Computed values

Q: What does AM05 give for the (101) facet of KInTe2 (space group No. 140) (slab thickness = 11.3 Å)?
A: The ionization potential is 4.61 eV.

Task: estimate the hybrid DFT (HSE06) result for the (11-20) facet of delafossite LaCuO2 (slab thickness = 7.7 Å).
Answer: ionization potential 4.74 eV

Q: What does r2SCAN+rVV10 give for a sheet of BiSbTe3 (space group R3m) (3 layers) (remark: doubtful)?
A: The ionization potential is 4.73 eV.

Task: estimate the RPBE result for a slab cut parallel to the (110) plane of potassium chloride (roughly 11 Å in thickness, outermost K sites occupied by Ag).
Answer: ionization potential 6.91 eV

Q: What does DFT (PBE) give for the (100) facet of α-tungsten trioxide (space group No. 130) (slab thickness = 10.5 Å)?
A: The ionization potential is 8.67 eV.

Task: estimate the PBE+D3 result for the (110) facet of zinc-blende aluminum phosphide (space group No. 216) (slab thickness = 3.8 Å).
Answer: ionization potential 5.83 eV

Task: estimate the AM05 result for the (110) surface of Ba2PtH6 (space group Cmce) (10.9 Å film).
Answer: ionization potential 3.47 eV

Task: estimate the DFT (PBE) result for the (11-20) facet of ordered CdS0.5Se0.5 (space group No. 156) (slab thickness = 8.6 Å).
Answer: ionization potential 5.97 eV

As measured, HgSe (F-43m) has an ionisation energy of 5.8 eV (photoelectric threshold).
Task: estimate the WC result for the (110) surface of zinc-blende HgSe (space group F-43m) (8.8 Å film).
Answer: ionization potential 5.37 eV

Task: estimate the DFT (PBEsol) result for the (110) facet of ordered Al0.5In0.5N (space group No. 123) (slab thickness = 8.8 Å).
Answer: ionization potential 3.85 eV

Q: What does rev-vdW-DF2 give for a free-standing 2D crystal of GST124 (space group No. 160) (layer count 1) (remark: doubtful)?
A: The ionization potential is 5.32 eV.

Q: What does DFT (PBEsol) give for the (001) facet of ε-bismuth oxide (slab thickness = 8.4 Å)?
A: The ionization potential is 6.40 eV.

Task: estimate the DFT (PBEsol) result for the (110) facet of zinc-blende Sn0.5Ge0.5 (6.6 Å thick hydrogen-passivated film).
Answer: ionization potential 4.65 eV

Q: What does DFT (LDA) give for the (110) facet of SnSeS (space group No. 74) (slab thickness = 5.4 Å)?
A: The ionization potential is 5.77 eV.

Q: What does DFT (PBE) give for a free-standing 2D crystal of In2GaSe3?
A: The ionization potential is 5.71 eV.

Task: estimate the PBE+D3 result for a sheet of AlGaSeS (remark: doubtful).
Answer: ionization potential 5.51 eV

Q: What does DFT (LDA) give for a free-standing 2D crystal of ordered WS1.5Te0.5 (space group No. 31) (layer count 1) (remark: doubtful)?
A: The ionization potential is 6.05 eV.

Task: estimate the PBE0@PBE result for the (110) facet of ordered In0.5Ga0.5N (space group No. 122) (slab thickness = 5.1 Å).
Answer: ionization potential 6.44 eV

Q: What does r2SCAN+D3(BJ) give for the (11-20) facet of ordered Cd0.5Zn0.5Te (space group No. 156) (slab thickness = 11.0 Å)?
A: The ionization potential is 5.54 eV.

Task: estimate the revTPSS result for the (100) surface of TiSiO4 (space group Cmmm) (15.6 Å film).
Answer: ionization potential 7.53 eV

Task: estimate the DFT (r2SCAN) result for the (11-20) facet of InGa2Al2Sb5 (space group No. 160) (slab thickness = 4.5 Å).
Answer: ionization potential 5.18 eV

Q: What does r2SCAN+D3(BJ) give for a sheet of ZnGeCl6 (space group C2) (2 layers)?
A: The ionization potential is 8.01 eV.

Task: estimate the HSE06@PBE result for the (010) surface of Ge2N2O (space group Cmc21) (8.7 Å film).
Answer: ionization potential 7.45 eV

Q: What does HSE06@PBE give for the (001) facet of monoclinic silver carbonate (slab thickness = 5.0 Å)?
A: The ionization potential is 6.94 eV.